formula; symmetry; case; method; remark; result
orthorhombic Ni2Pt; Immm, #71; -; DFT (PBEsol); -; "a 2.632 Å; b 3.562 Å; unit-cell edge length c 7.739 Å"
monoclinic SeTe2; C2, #5; -; PBE+D3(BJ); -; "ω_max(Γ) of the simulation cell 168.2 1/cm; mixing energy relative to Te and Se in the P3121 structure -22.56 meV atom⁻¹"
AuAgIn; F-43m; (110) surface, 6.8 Å film; DFT (PBEsol); doubtful; near-Fermi-level density of states (DOS, window half-width ≈ 0.2 eV) 0.331 states/eV per atom
(11-20) rhombohedral BaBrPYb surface; R3m, #160; film thickness 4.4 Å; HSEsol; 4f levels left out; computed direct gap E_g,dir 1.897 eV
Ge2SSe; P21/m; -; r²SCAN+rVV10; -; formation energy from the elements -0.27 eV atom⁻¹
(11-20) rhombohedral CSi6Sn surface; R3m, #160; film thickness 3.8 Å; DFT (PBEsol); -; EA 4.53 eV
Co2Pd; -; (001) thin film, roughly 12 Å in thickness, a {110} face of the cubic parent, outermost cobalt substituted with iron; DFT (PBEsol); -; magnetic moment per atom 1.55 Bohr magnetons per atom
HfNbSnS6; P3m1; P substituting for S (site 5 of 6), 1 in 24; DFT (r2SCAN); doubtful: it includes the strain energy of another functional's geometry; energy of substitution 1.48 eV
monoclinic Hf5N6Zr; C2/m, #12; -; DFT (PBEsol); -; near-Fermi-level density of states (DOS, window half-width ≈ 0.4 eV) 0.308 states/eV per atom
hexagonal CuGeLa3Se7; P6_3, #173; neutral Ge-on-Se antisite defect (site 1 of 3), supercell of 24 atoms; PBE+D3(BJ); -; "total spin moment per cell 2 μ_B; largest local magnetic moment (spin contribution) 0.529 μ_B"
Cd2ZnSe3; I-4m2; (100) surface, 8.5 Å film; PBE+D3(BJ); -; ionization potential 5.74 eV
orthorhombic GeO8SiSn2; Cmmm, #65; Sb-on-Ge substitution, sublattice concentration 1/4; SevenNet-l3i5 (machine-learned potential); -; energy of substitution 1.01 eV
In4AlGaSe6; -; sheet; DFT (PBEsol); -; "average nearest-neighbor distance 2.534 Å; out-of-plane distance between the outermost atoms 5.381 Å; a 3.897 Å; b 20.30 Å; average distance d_avg from Ga to the 4 nearest atoms 2.502 Å; average distance d_avg from Al to the 4 nearest atoms 2.501 Å"
(10-10) wurtzite BeO surface; -; film thickness 7.0 Å; DFT (PBEsol); -; surface energy σ 1.50 J/m^2
hexagonal Ag3As; P6_3/mmc, #194; -; DFT (r2SCAN); -; "a 5.881 Å; unit-cell edge length c 4.739 Å"
Cs2ZnBr4; Pnma; Te substituting for Br (site 3 of 3), 1 in 16; rSCAN; doubtful: it includes the strain energy of another functional's geometry; energy of substitution 2.64 eV